DFT results

Within rev-vdW-DF2, the band of the O-H stretch of OH bonded to Hf (the 3rd highest in wavenumber of 3 such; one mode per cell) at the reacting site after the step O-Hf(C5H5)(OH)2* + H2O → O-Hf(OH)3* + CpH (earlier: HfCp(NMe2)3 binds at O-H and loses NMe2 as HNMe2, then H2O replaces the grafted group's NMe2 with OH, releasing HNMe2 (twice)) on α-cristobalite SiO2(101) surface with 4.9 single silanol groups per nm² (computational cell 1.6 nm² in area) (remark: such values missed their lab check in r2SCAN+rVV10; the product may have lower forms) is found to have a band position (harmonic approximation) of 3695 cm-1.